First-principles data

PBE gives Cd2InGa3O8 (cadmium indium gallium oxide) [R-3m] a compression modulus of 145 GPa. PBEsol gives the (0 0 1) surface of Hf3TiO8 (hafnium titanium oxide) [Immm] (t_film = 10.1 Å) a theoretical Eg (direct) of 1.667 eV. PBE predicts that nitrogen-site carbon (C_N) in Ge3N4 [I-43d] (1 in every 16 substituted) has a length of lattice vector a of 6.902 Å, an average of the 3 shortest interatomic distances from the doping site of 1.919 Å and a relative variation of the volume per atom of 1.032 %. PET-MAD-S 1.6 (machine-learned potential) gives intermetallic RuRhAl2 [P4/mmm] an arithmetic mean of the Voigt and Reuss shear moduli of 118.9 GPa, a Young's modulus (Voigt–Reuss–Hill average) of 297.3 GPa, a ΔH_mix relative to RhAl (Pm-3m) and RuAl (Pm-3m) of -49.79 meV per atom, a ν_VRH of 0.250, an aggregate compressional wave velocity VP of 6.645 km/s and an aggregate shear-wave velocity VS of 3.835 km/s.